First-principles data

## amorphous InGaZnO4, Ga atom (neighbours O at 1.80, 1.86 and 1.87 Å; H at 1.60 Å; nearest metal In at 2.95 Å; 1.6 Å from the defect) at interstitial H (charge -1; as H on metal; nearest metals Ga at 1.6 Å, Zn at 1.8 Å, Zn at 2.9 Å, Zn at 3.2 Å and Zn at 3.3 Å)
r²SCAN ΔSCF results
remark: not checked against measurements; a learned potential made the glass; the structure isn't a minimum in HSE06; usually not the lowest form at this charge; without the cell's charged background, about 0.2 eV higher per unit of positive charge
ΔBE(Ga 2p) relative to the Ga mean in the defect-free film: -0.03 eV